Calculated properties

formula  symmetry  theory  result
barium gallium hafnium oxide Ba3Ga2HfO8  P-3m1  HSE06  calculated band gap 5.4 eV
calcium yttrium selenide CaY3Se4  I4/mmm  r²SCAN  reflectivity for light of wavelength 450 nm 6 %; reflectivity for light of wavelength 550 nm 35 %; reflectivity for light of wavelength 633 nm 69 %; reflectivity for light of wavelength 650 nm 72 %